Calculated properties

compound, symmetry, case, functional, ionization energy [eV]
K₂CdSnS₄(1 0 0) slab, I-42m, t_film = 15.4 Å, GGA-PBEsol, 6.07